fluorinated monoclinic HfO2(001), with 7.6 bridging F per nm², surface O atom (bonded to 2 Hf, and to Al of the adsorbate; 0.2 Å below the adsorbate-free surface's top heavy atom) beside intact adsorbed AlCl3, coverage 0.95 per nm² / HSE06 ΔSCF on r2SCAN+rVV10 geometries (remark: its lab check passed, but had no case like this; one of several forms of this termination; the surface is metastable, as it has a lower form) / BE(O 1s) relative to E_vac of the surface prior to adsorption (single-line experimental calibration) 536.86 eV / binding energy offset of the oxygen 1s photoemission peak from the substrate's own peak 0.38 eV
hydroxylated α-quartz SiO2(0001) (9.7 geminal OH/nm²), surface O atom (bonded to Si, and to Si of the adsorbate; accepting an H bond from O; 0.2 Å above the adsorbate-free surface's top heavy atom) beside the adsorbed product of the step O-H* + Si2Cl6 → O-Si(SiCl3)Cl2* + HCl (SiCl3 = trichlorosilyl), surface coverage 0.70 nm⁻² / r2SCAN ΔSCF on r2SCAN+rVV10 geometries (remark: its lab check passed, but had no case like this; the product may have lower forms) / BE(O 1s) relative to E_vac of the surface prior to adsorption (single-line experimental calibration) 538.27 eV / binding energy offset of the oxygen 1s photoemission peak from the substrate's own peak 0.26 eV / initial-state term of ΔEB(O 1s) relative to the substrate line 0.54 eV / final-state contribution to the O 1s core-level shift relative to the substrate peak -0.28 eV